First-principles data

We ran optB88-vdW on Ba2LaCu3O7 [Pmmm] (remark: doubtful) and found that its density of states within about 0.4 eV of the Fermi energy is 0.375 states/eV per atom. We ran MACE-MPA-0 (machine-learned potential) on InAl2Sc3Y2N8 [No. 25] (+3.6% shear deformation between [100] and [010]) and found that its E(ε) − E(0) is 6.426 meV per atom and its shear stress σs is 4.839 GPa. We ran HSE06@PBE on rock-salt SrSe [Fm-3m] (at 8 GPa) and found that its calculated direct band gap is 3.493 eV. In the lab, SrSe (NaCl type, Fm-3m) at ambient pressure shows a smallest direct gap of 4.47 eV (single crystal, 2 K, direct gap at X point). When BVCSi [No. 160] (constrained to the BVCGe lattice) is calculated with LDA (remark: doubtful: the average over energy may be far from the value at the Fermi level itself, and can even change the other way), the density of states within about 0.2 eV of the Fermi energy is 0.516 states/eV per atom. We ran rSCAN on rhombohedral Bi [R-3m] (remark: doubtful: the k-mesh, or the interpolation on it, may be too coarse) and found that its density of states within about 0.2 eV of the Fermi energy is 0.043 states/eV per atom. We ran PBEsol on In3GaAs3Bi [Amm2] and found that its volume per atom is 29 Å3/atom. When TiRuS4 [No. 65] (at a pressure of 2.5 GPa) is calculated with PBEsol, the a-axis lattice constant is 7.779 Å, the b is 7.832 Å, the c is 3.465 Å, the density is 4.361 g/cm3 and the mean NN distance is 2.314 Å. We ran PBEsol on Bi7Pt4Sb [No. 146] (biaxial ε∥ = -0.8%, (0001) plane) and found that its volume per atom is 25 Å3/atom. We ran PBE on BaCaZr2O6 [Pmm2] and found that its static dielectric constant κ is 41. We ran PBE on B27 FeB and found that its magnetic moment is 0.6 Bohr magnetons per atom. Experimentally, it has a saturation moment per atom of 0.56 μB (FeB type, bulk magnetic measurements). We ran rev-vdW-DF2 on Pd3P2S8 [No. 164] and found that its electron band mass is 1.04 m_0. When an ultrathin sheet of WCu2S2Se2 (biaxially strained in plane by -1.6%) is calculated with PW91, the hole conductivity effective mass (directional harmonic mean) is 0.503 m_0.